Computed values

Si2CN (space group Pnnm, #58) by DFT-r2SCAN => atomic volume 11.1 Å^3/atom
Mn5F6 (space group P-31m, #162) by r2SCAN+U => formation energy from the elements -2.02 eV/atom
ε-FeSi by DFT-r2SCAN => ρ_calc 6.35 g/cm^3, energy relative to competing phases -18 meV/atom, cohesive energy of the solid 4.94 eV/atom, total density of states (TDOS) at EF 0.33 per eV per atom [experiment: density 6.17 g/cm³]
MnReCl6 (space group P-31m, #162) by r2SCAN+U => formation energy from the elements -1.12 eV/atom
Ba2BeBiN (space group P42/m, #84) by r2SCAN+rVV10 => magnetic moment per atom 0.00 Bohr magnetons per atom
ZrNTe (space group R-3m, #166) by DFT-r2SCAN => formation energy from the elements -1.32 eV/atom
ZnHfN2 (space group P3m1) by r2SCAN+rVV10 => B0 205 GPa, modulus of rigidity (G) 93 GPa, tensile modulus 242 GPa
BaErCuSe3 (space group Cmcm, #63) by HSEsol (remark: 4f moments left out) => magnetic moment per atom 0.00 Bohr magnetons per atom
Rb2Mn3SnAs4 (space group C222, #21) by r2SCAN+rVV10 => ρ_calc 4.87 g/cm^3, energy relative to competing phases -14 meV/atom, cohesive energy of the solid 3.32 eV/atom
SiBO3F (space group R3, #146) by DFT-r2SCAN => atomic volume 27.8 Å^3/atom
PH4Br (space group P4/nmm) by DFT-HSE06 => computed Eg (direct) 5.43 eV
MnFeTe2 (space group Pccm, #49) by r2SCAN+rVV10 => ρ_calc 5.60 g/cm^3, energy relative to competing phases 40 meV/atom, cohesive energy of the solid 3.64 eV/atom
Ba9Ni (space group P1) by DFT-PBEsol => atomic volume 53.1 Å^3/atom
K3U4O12 (space group R-3m, #166) by r2SCAN+U (remark: the magnetic order is undecided) => largest site-resolved magnetic moment 0.75 μ_B, spontaneous magnetization 0.09 T, FM stabilisation energy against the most favourable competing order 0.0 meV per magnetic atom
spinel MnO2, compare: structure by BEEF-vdW => energy of formation ΔEf at the BEEF-vdW level -1.649 eV/atom, BEEF-vdW ensemble spread in E_form 0.231 eV/atom, ensemble spread of the energy difference from the lower-energy structure in the trial report 71 meV/atom, fraction of the ensemble placing it below the lower-energy structure in its trial report 27 % [experiment: MnO2 (pyrolusite, P42/mnm): formation enthalpy -520.9 kJ/mol (298 K)]
Na2BaSb2 (space group I4/mmm) by r2SCAN+rVV10 => atomic volume 32.4 Å^3/atom
Ru2B3 (space group P63/mmc, #194) by DFT-PBE => magnetic moment per atom 0.00 Bohr magnetons per atom
CaPu2O6 (space group C2/c, #15) by DFT-r2SCAN => atomic volume 12.7 Å^3/atom
ThSbSe (space group P4/nmm) by DFT-r2SCAN => ρ_calc 8.90 g/cm^3, energy relative to competing phases 35 meV/atom, cohesive energy of the solid 5.12 eV/atom, total density of states (TDOS) at EF 0.44 per eV per atom
RbMn2O3 (space group C2221, #20) by r2SCAN+U => ρ_calc 4.21 g/cm^3
H3IO2 (space group P-1, #2) by r2SCAN+D4 => atomic volume 13.7 Å^3/atom
LaBiTe3 (space group R3m, #160) by r2SCAN+rVV10 => formation energy from the elements -0.98 eV/atom
MgAl2H8 (space group P-3m1, #164) by DFT-HSE06 => computed Eg (direct) 6.17 eV
La2NH3 (space group P-3m1, #164) by HSEsol => atomic volume 12.8 Å^3/atom
Ti7Nb9 (space group P-43m) by DFT-r2SCAN => ρ_calc 6.84 g/cm^3, energy relative to competing phases 34 meV/atom, cohesive energy of the solid 5.63 eV/atom, total density of states (TDOS) at EF 1.33 per eV per atom
La3Cu4Sn4 (space group Immm, #71) by DFT-r2SCAN => ρ_calc 7.55 g/cm^3, energy relative to competing phases 6 meV/atom, cohesive energy of the solid 4.24 eV/atom, total density of states (TDOS) at EF 0.26 per eV per atom
O3-KCrO2 by DFT-r2SCAN => formation energy from the elements -2.15 eV/atom
Na2NiCo2S4 (space group C2/m, #12) by r2SCAN+rVV10 => largest site-resolved magnetic moment 2.05 μ_B, spontaneous magnetization 0.00 T, FM stabilisation energy against the most favourable competing order -154 meV per magnetic atom
Y2Cu2SeS3 (space group P-1, #2) by DFT-r2SCAN => ρ_calc 5.20 g/cm^3, energy relative to competing phases 5 meV/atom, cohesive energy of the solid 4.99 eV/atom
SrCa2Se2S (space group I4mm) by vdW-DF-cx => atomic volume 26.1 Å^3/atom
LiVN2 (space group I-42d, #122) by DFT-r2SCAN => computed Eg (direct) 2.02 eV
Ba2CoO3 (space group P4/nmm) by DFT-r2SCAN => ρ_calc 6.18 g/cm^3, cohesive energy of the solid 5.11 eV/atom